[rev-vdW-DF2] Langmuir–Hinshelwood step EtCp_ad + O_ad → cyclo[C(CHCH3)CHCHCHCH]_ad + OH_ad on Ru(10-11) (remark: not checked against measurements): reaction energy for separately adsorbed reactants and products = -0.03 eV
[rev-vdW-DF2] the reaction H2O* → OH* + H* on Mo(110) precovered with 10.7 O per nm², 1.12 nm² cell (remark: not checked against measurements; the layer rearranges into a lower form than its reference; the layer has a lower arrangement that the search missed): reaction energy for separately adsorbed reactants and products = -1.00 eV